We ran r²SCAN+rVV10 with HSE06 band edges on a tetragonal W5Si3 (101)/orthorhombic Si2N2O (110) Schottky contact (remark: this method failed a lab check: a barrier's change between two metals on one substrate) and found that its n-type Schottky barrier height is 3.91 eV and its p-type Schottky barrier height is 2.74 eV.
When the ZrCu5/SiGe (110) contact is calculated with r²SCAN with HSE06 band edges (remark: this method failed its lab check), the n-type Schottky barrier height is 0.66 eV and the p-type Schottky barrier height is 0.37 eV.
We ran r²SCAN with HSE06 band edges on the LaSi/Si (001) contact, with segregated Sn (remark: this method failed its lab check) and found that its n-type Schottky barrier height is 0.24 eV and its p-type Schottky barrier height is 0.88 eV.
We ran r²SCAN with hybrid band edges on the Si/Si0.6Ho0.4O1.8 interface (remark: a learned potential made the glass; this method failed its lab check; 4f levels left out) and found that its conduction band offset (Si0.6Ho0.4O1.8 minus Si) is 2.069 eV and its valence band offset (barrier for holes from Si into Si0.6Ho0.4O1.8) is 4.528 eV.
When a hexagonal Ru (10-10)/tetragonal ZnCN2 (100) Schottky contact is calculated with r²SCAN+rVV10 with HSE06 band edges (remark: this method failed a lab check: a barrier's change between two metals on one substrate), the n-type Schottky barrier height is 1.99 eV and the p-type Schottky barrier height is 2.93 eV.
When Hf5Si3 on Si(001), with segregated Ir is calculated with r²SCAN with HSE06 band edges (remark: this method failed its lab check), the n-type Schottky barrier height is 0.34 eV and the p-type Schottky barrier height is 0.78 eV.
When B in place of Si at the interface of PdSi(001) on Si(111) (1.3×10¹⁴ per cm²) is calculated with HSE06 (remark: an idealized interface; the same calculation in r2SCAN failed its lab check), the electron SBH is 1.04 eV and the Φ_Bp is 0.11 eV.
We ran r²SCAN with HSE06 band edges on the ZrNi2Ga/α-Ga2O3 (0001) contact (remark: this method failed its lab check) and found that its n-type Schottky barrier height is 0.06 eV and its p-type Schottky barrier height is 4.56 eV.
We ran r²SCAN+rVV10 with HSE06 band edges on CuPd (110)/ThO2 (110) and found that its n-type Schottky barrier height is 3.48 eV.
We ran r²SCAN with HSE06 band edges on the Sc3RuC4/GaN (000-1) contact (remark: this method failed its lab check) and found that its n-type Schottky barrier height is 0.26 eV and its p-type Schottky barrier height is 2.89 eV.
When the Ta2Co/diamond (111) contact is calculated with r²SCAN with HSE06 band edges (remark: this method failed its lab check), the n-type Schottky barrier height is 4.02 eV and the p-type Schottky barrier height is 1.28 eV.
When monolayer PtS2 contacted by Au (110) is calculated with r²SCAN+rVV10 with HSE06 band edges (remark: this method failed a lab check: a barrier's change between two contacts, against spectra), the n-type Schottky barrier height is 0.835 eV and the p-type Schottky barrier height is 1.815 eV.
When the Pt3In/AlGaN2 (0001) contact is calculated with r²SCAN with HSE06 band edges (remark: this method failed its lab check), the n-type Schottky barrier height is 1.67 eV and the p-type Schottky barrier height is 2.51 eV.
We ran r²SCAN+rVV10 with HSE06 band edges on a hexagonal La (0001)/wurtz-stannite Cu2HgSiS4 (010) Schottky contact (remark: this method failed a lab check: a barrier's change between two metals on one substrate) and found that its n-type Schottky barrier height is 0.90 eV and its p-type Schottky barrier height is 0.74 eV.
When Cr (110)/Bi2O3 (010) is calculated with r²SCAN+rVV10 with HSE06 band edges (remark: the interface didn't stay intact), the n-type Schottky barrier height is 1.04 eV.
We ran r²SCAN+rVV10 with HSE06 band edges on a cubic ZrIr3 (100)/monoclinic InGa3N4 (010) [wurtzite (11-20)] Schottky contact (remark: this method failed a lab check: a barrier's change between two metals on one substrate) and found that its n-type Schottky barrier height is 0.93 eV and its p-type Schottky barrier height is 1.25 eV.
When monolayer WSSe (Se side down) contacted by TiSe2 is calculated with r²SCAN+rVV10 with HSE06 band edges (remark: this method failed a lab check: a barrier's change between two contacts, against spectra), the n-type Schottky barrier height is 1.917 eV and the p-type Schottky barrier height is 0.013 eV.
When P63/mmc Tb(0001) on P41212 MgAs4(100) is calculated with r²SCAN+rVV10 with HSE06 band edges (remark: this method failed a lab check: a barrier's change between two metals on one substrate; 4f levels left out), the n-type Schottky barrier height is 0.68 eV and the p-type Schottky barrier height is 0.73 eV.
When an α2-Ti3Al (0001)/rhombohedral Ga2O3 (0001) Schottky contact is calculated with r²SCAN+rVV10 with HSE06 band edges (remark: this method failed a lab check: a barrier's change between two metals on one substrate), the n-type Schottky barrier height is 0.27 eV and the p-type Schottky barrier height is 4.36 eV.
We ran r²SCAN with HSE06 band edges on the HfGe/ZnO (0001) contact (remark: this method failed its lab check) and found that its n-type Schottky barrier height is -0.95 eV and its p-type Schottky barrier height is 3.45 eV.
When a tetragonal YSi2 (103)/monoclinic Te2O5 (100) Schottky contact is calculated with r²SCAN+rVV10 with HSE06 band edges (remark: this method failed a lab check: a barrier's change between two metals on one substrate), the n-type Schottky barrier height is 0.20 eV and the p-type Schottky barrier height is 3.13 eV.
We ran r²SCAN+rVV10 with HSE06 band edges on Cu(111) on Y2Si2O7(110) (thortveitite structure) and found that its n-type Schottky barrier height is 2.54 eV.
We ran r²SCAN+rVV10 with HSE06 band edges on a γ′-Cu3Al (100)/rhombohedral NiTiO3 (0001) Schottky contact (remark: this method failed a lab check: a barrier's change between two metals on one substrate) and found that its n-type Schottky barrier height is 1.50 eV and its p-type Schottky barrier height is 2.66 eV.
We ran r²SCAN with HSE06 band edges on the VP/AlN (0001) contact (remark: this method failed its lab check) and found that its n-type Schottky barrier height is 2.72 eV and its p-type Schottky barrier height is 2.89 eV.
We ran r²SCAN+rVV10 with HSE06 band edges on a fcc Ni (110)/cubic Sc4C3 (110) Schottky contact (remark: this method failed a lab check: a barrier's change between two metals on one substrate) and found that its n-type Schottky barrier height is 0.74 eV and its p-type Schottky barrier height is 0.23 eV.
When the Pd3Sn/AlGaN2 (000-1) contact is calculated with r²SCAN with HSE06 band edges (remark: this method failed its lab check), the n-type Schottky barrier height is 2.99 eV and the p-type Schottky barrier height is 1.19 eV.
We ran r²SCAN with HSE06 band edges on Au on 3C-SiC(110) (remark: this method failed its lab check) and found that its n-type Schottky barrier height is 0.24 eV and its p-type Schottky barrier height is 1.98 eV. Experimentally, Au on SiC (3C) has a Schottky barrier for electrons of 1.2 eV (film, (100) face, grown on Si, ideality factor 1.5, C-V) and a Schottky barrier for holes of 1.11 eV (300 K, p-type, C-V).
We ran r²SCAN+rVV10 with HSE06 band edges on Be (0001)/LiCl (001) and found that its n-type Schottky barrier height is 5.17 eV.
We ran r²SCAN+rVV10 with HSE06 band edges on a tetragonal Ta5Ge3 (101)/monoclinic ScAl3N4 (010) [wurtzite (11-20)] Schottky contact (remark: this method failed a lab check: a barrier's change between two metals on one substrate) and found that its n-type Schottky barrier height is 1.74 eV and its p-type Schottky barrier height is 3.30 eV.
We ran r²SCAN with HSE06 band edges on the Cr3B4/β-Ga2O3 (100) contact (remark: this method failed its lab check) and found that its n-type Schottky barrier height is 0.16 eV and its p-type Schottky barrier height is 4.02 eV.
When MoN on GaP(001) is calculated with r²SCAN with HSE06 band edges (remark: this method failed a lab check: a barrier's change between two contacts on one III–V crystal; this method failed a lab check: a barrier's change between two nitrides or other such compounds on Si or Ge), the n-type Schottky barrier height is 1.02 eV and the p-type Schottky barrier height is 1.21 eV.
When the YIr2/GaAs (110) contact is calculated with r²SCAN with HSE06 band edges (remark: this method failed its lab check), the n-type Schottky barrier height is 0.55 eV and the p-type Schottky barrier height is 0.68 eV.